Ti2RuAu (space group P4/mmm), (110) surface, 4.3 Å film; BEEF-vdW (remark: doubtful: it includes the strain energy of another functional's geometry); surface energy 1.67 J/m2
SnPd<sub>2</sub>(10-10) (space group P-62m, No. 189), 6.4 Å film; MACE-MPA-0 (machine-learned potential); surface energy 1.16 J/m2
FeRh2Al8 (space group Immm), (001) surface, 5.3 Å film; MACE-MPA-0 (machine-learned potential) (remark: not the ground state); surface energy 1.51 J/m2
Ir<sub>4</sub>RuW<sub>5</sub>(101) (space group P4/mmm, No. 123), 10.9 Å film; PBEsol; surface energy 3.63 J/m2
CuAl(010) (space group P2<sub>1</sub>/m, No. 11), 11.9 Å film; r2SCAN; surface energy 1.46 J/m2
ZnAg<sub>2</sub>F<sub>5</sub>(001) (space group Cmcm, No. 63), 10.6 Å film; r2SCAN; surface energy 0.21 J/m2
ZnCuBa<sub>4</sub>(110) (space group P4/mmm, No. 123), 11.3 Å film; r²SCAN+rVV10+SOC (remark: doubtful: it includes the strain energy of another functional's geometry); surface energy 0.47 J/m2
Ga<sub>4</sub>V<sub>2</sub>Zr(101) (space group I4/mmm, No. 139), 12.0 Å film; PET-OMat-S (machine-learned potential); surface energy 1.41 J/m2
wurtzite-derived BeSiN<sub>2</sub>(010), 14.4 Å film; HSE06; surface energy 2.60 J/m2
Zr<sub>2</sub>YN<sub>3</sub>(11-20) (space group P-3m1, No. 164), 9.8 Å film; LDA (remark: doubtful: it includes the strain energy of another functional's geometry); surface energy 3.04 J/m2
Ga<sub>3</sub>In<sub>2</sub>AsSb<sub>4</sub>(100) (space group Imm2, No. 44), 6.6 Å film; PET-OMAD-S (machine-learned potential); surface energy 0.48 J/m2
CuSc<sub>4</sub>Mg<sub>3</sub>(110) (space group P4/mmm, No. 123), 6.9 Å film; r²SCAN+D3(BJ) (remark: doubtful: it includes the strain energy of another functional's geometry); surface energy 1.39 J/m2
Ba3Sr2Ca (space group Cmmm), (100) surface, 13.3 Å film; r2SCAN; surface energy 0.36 J/m2
PdTi<sub>5</sub>(100) (space group Cmmm, No. 65), 8.7 Å film; r2SCAN; surface energy 1.90 J/m2
GaIn<sub>2</sub>ScN<sub>4</sub>(010) (space group Cm, No. 8), 6.4 Å film; MACE-MPA-0 (machine-learned potential); surface energy 1.44 J/m2
Cs2AgGaCl6 (space group Fm-3m), (110) surface, 7.2 Å film; r2SCAN; surface energy 0.22 J/m2